crystal  case  functional  remark  adsorption energy before reaction (negative if bound) [eV]  reaction energy (from the separated reactants to the separated products) [eV]  reaction energy (from the separated reactants to the separated products, at the best site found) [eV]  reaction energy (from the separated reactants to the adsorbed products, before desorption) [eV]  desorption energy of the gaseous product [eV]
α-cristobalite SiO2(101) slab with 4.9 single Si–OH groups per square nanometer of surface  reaction O-AsCl2* + H2O → O-AsCl(OH)* + HCl (co-reactant's ligand exchange; following O-H* + AsCl3 → O-AsCl2* + HCl; the grafted As is bonded to one O of the surface), 1.63 nm² cell  RPBE//r²SCAN+rVV10  not checked against measurements  -0.41  0.29  0.11  0.15  0.15